Calculated properties

With PBEsol with a finer k-mesh on r²SCAN+rVV10 geometries, we obtain for a shorted capacitor of wurtzite Zn0.67Mg0.33O (0001) between Zr-ended ZrN(111) electrodes (8 cation planes thick, ordered alloy with zigzag chains of the rarer cation, rock-salt ZrN strained to fit the film, single domain) (remark: the same calculation in r2SCAN+rVV10 missed its lab check; an interface reacted; carriers spilled into the film in r2SCAN+rVV10, so barriers and fields reflect a pinned band edge, not the interface; includes any change in the interface's bonding) a change in the electron barrier on polarization switching (pointing away from the electrode minus toward it) of 0.64 eV.
Calculations on Al on Si's site next to B on C's site in 4H-SiC (P63mc) (4H polytype, charge +4, C3v symmetry, local vibrational mode: the highest of 2, mostly of atoms other than the defect's B, 2-fold degenerate, in a phonon gap) with r2SCAN (remark: its lab check passed, but had no case like this) yield a harmonic wavenumber of 678 cm-1.
Calculations on an NbOI2-type monolayer of TaOFCl (Cl and F on alternate bridges, with the metals paired across Cl) (lowest form kept from a search in a 2×1 cell, on the polar form's lattice, space group Pmmm) with r²SCAN+rVV10 (remark: not checked against measurements; it has no polar well; only roughly relaxed, and may have returned to the polar or another known form) yield an energy relative to the polar form of 0.0 meV per 8-atom cell, a magnitude of the electrostatic potential step across it of 0.00 V and a thickness between its outer atomic planes of 3.91 Å.
Calculations on a Ga atom (neighbours O at 1.84, 1.90 and 1.91 Å; H at 1.53 Å; nearest metal Ga at 2.87 Å; 1.53 Å from the defect) at an O vacancy with one H 3.9 Å away (charge -1; as H on metal; the missing O was bonded to 1 In, 2 Ga and 1 Zn; the metals nearest to the vacant site are Zn at 1.5 Å, Ga at 1.8 Å, Ga at 2.1 Å, Zn at 2.6 Å and In at 3.6 Å) in amorphous mixed oxide of indium, gallium and zinc in the atomic proportions 2:3:1 with LAK ΔSCF on r²SCAN geometries (remark: not checked against measurements; a learned potential made the glass; metals trap two of the electrons, and in HSE06 such forms are almost never as stable as charge +1; without the cell's charged background, about 0.2 eV higher per unit of positive charge) yield a core-level Ga 2p binding-energy shift (relative to its element's mean in the defect-free film) of -0.01 eV.
Calculations on the first intermediate in the aqueous cleavage of the Si-N bond of Si(NH2)2(OH)-NHSiH3 (a cluster model of silicon nitride) by HF (no further explicit waters, etchant at 1 mol/L, associative path; at this point: adduct) with B3LYP-D4/C-PCM yield a Si-N distance (bond to the leaving group) of 1.741 Å, a Si-F distance (new bond) of 1.723 Å and an angle between the new bond and the bond to the leaving group of 91 degrees.
Calculations on an ordered monolayer of the phosphonic acid C18H39O3P (R-PO(OH)2 → RPO3H* + ½ H2, R = octadecyl) on adsorbate-free Ir(111) surface (4.49 molecules per nm², 2 per cell) with rev-vdW-DF2 (remark: this kind of calculation missed its lab check; such tilts were far too large; a proton has passed between the heads, so the equation gives their average form) yield a mean tilt of the tails from the surface normal of 37 degrees.
Calculations on In_i point defect near the interface of a-HfO₂ on a-In₃GaZn₂O₈ (0.7 Å into the amorphous In3GaZn2O8 from interface 1, bonded to 5 O at charge +3, bonded to 1 Hf + 3 O + 1 Zn at charge +1) with HSE06 (remark: one site in one model) yield a net spin moment (charge state +3) of 0.00 μB, a length of the In atom's shortest bond, to O (charge state +3) of 2.058 Å and an intrinsic atomic orbital (IAO) charge of the In atom (charge state +3) of 1.10 e.
With r2SCAN, we obtain for yttrium diffusing by the vacancy mechanism in hexagonal TiB₂ (P6/mmm, no. 191) (on Ti's site, paired with a vacancy of Ti) (remark: not checked against measurements; may not be converged with the cell's size) a solute-vacancy binding energy (positive if they attract) of -0.13 eV.
With r²SCAN+rVV10, we obtain for a Ti atom (in Cl3Ti; bonded to 3 Cl, and to S of the surface) of the adsorbed product of the step S-H* + TiCl4 → S-TiCl3* + HCl on (2×1)-reconstructed Ge(100) surface with one Ge–SH and one Ge–H per dimer, all Ge–SH on the same side of the row (coverage 0.78 per nm²) (remark: the product may have lower forms) a shortest bond length Ti-Cl of 2.17 Å, a longest bond length Ti-Cl of 2.21 Å, a bond length Ti-S (to the surface) of 2.23 Å and a height above the adsorbate-free surface's top heavy atom of 1.4 Å.
With HSE06, we obtain for a silicon–yttrium defect pair (SiHf–YHf) in polar orthorhombic HfO₂ (Pca2₁, no. 29) (charge 0, spin 1/2, about C1 symmetry, nucleus: O with 2 Hf at 1.99 to 2.05 Å and 1 O at 2.19 Å, with the most spin) (remark: a lower, rearranged state exists; the electron may be partly the host's own) a net p spin on the atom (in its PAW sphere) of 0.515 electrons.
With harmonic transition-state theory on r²SCAN+rVV10//rev-vdW-DF2, we obtain for the reaction HfH(cyclo[CCHCHCHCH])Cp(NH)* → HfHCp(NH)* + cyclo[CCHCHCHCH]* on Hf/N-terminated HfN(100) (remark: the same calculation in rev-vdW-DF2 missed its lab check on barriers; only an estimate, as no saddle converged) a log10 of the forward rate constant in s⁻¹ (200 °C) of -3.3, a log10 of the forward rate constant in s⁻¹ (300 °C) of -0.6, a log10 of the forward rate constant in s⁻¹ (400 °C) of 1.4 and a log10 of the backward rate constant in s⁻¹ (300 °C, per site at unit coverages) of 4.3.
Calculations on a Cl atom (in BClH3N2; bonded to B; accepting an H bond from N) of the adsorbed product of the step N-BCl2* + N2H4 → N-BCl(NHNH2)* + HCl (earlier: BCl3 binds at N-H and loses Cl as HCl) on NH₂/NH-terminated β-Si₃N₄(0001) with 6.0 NH₂ nm⁻² and 6.0 NH nm⁻² (coverage 0.67 per nm²) with HSE06 ΔSCF on r²SCAN+rVV10 geometries (remark: not checked against measurements; the product may have lower forms) yield a core-level Cl 2p3/2 binding-energy shift (relative to Cl bonded to B in gaseous BCl3) of -3.02 eV.
With r²SCAN+rVV10, we obtain for the etch step (*Ge)(*Si)(*SiH)GeH + F2(g) → (*Si)(*SiH)GeHF + *GeF (F2 breaking the Ge-Ge back bond) on Si₀.₅Ge₀.₅(100)-(2×1):H (one H per dimer atom) (at the Ge that starts bonded to H at 1.54, Si at 2.40, Si at 2.46 and Ge at 2.44 Å, whose 2.44 Å bond breaks, 1.22 nm² cell) (remark: its k-points omit Γ, so the gap may be too wide; one random arrangement of the alloy) a highest occupied level of the slab (before the step, relative to vacuum) of -5.06 eV, a lowest unoccupied level of the slab (before the step, relative to vacuum) of -3.38 eV, a highest occupied level of the slab (after the step, with any gaseous product gone, relative to vacuum) of -5.33 eV and a lowest unoccupied level of the slab (after the step, with any gaseous product gone, relative to vacuum) of -3.52 eV.
With RPBE//r²SCAN+rVV10, we obtain for the reaction HI(g) → I(surface) + 1/2 H2(g) on initially bare Al(100), after adsorbing 12.6 I per nm² (1.27 nm² cell) (remark: r2SCAN+rVV10 missed its lab check; a lower structure may exist; a rebuilt layer, which a real surface needn't reach) a mean reaction energy (from zero up to this coverage) of -0.71 eV.
With r2SCAN, we obtain for a carbon–sulfur defect pair (CN–SN) in cubic BN (F-43m, no. 216) (in its lowest form at each charge) (remark: not checked against measurements) a transition level above valence band (+1/0) of 0.14 eV, a pressure coefficient of the transition level's height above the valence band (+1/0) of 0 meV/GPa and a pressure coefficient of the transition level's depth below the conduction band (+1/0) of 4 meV/GPa.
With optB88-vdW//rev-vdW-DF2, we obtain for the reaction Ru(chd)(CO)3* → Ru(chd)(CO)2* + CO* on Ru(10-11) (chd: 1,3-cyclohexadiene) (remark: this method puts whole depositions too far uphill) a reaction energy (each species adsorbed separately) of -0.57 eV.